Calculated properties

Task: estimate the r²SCAN molecular dynamics result for the recoil ejection of HCl from the surface of hydroxylated monoclinic HfO2(001), with 7.6 bridging OH per nm², then modified (added HCl: 7.6 per nm²) (kick along the outward normal to the group HCl as a whole, which has no covalent bonds to the surface and whose Cl is outermost, 1.06 nm² cell at 0 K) (remark: not checked against measurements).
Answer: E_th for recoil ejection 0.357 eV and ratio of threshold recoil energy to frozen-atom removal energy 0.90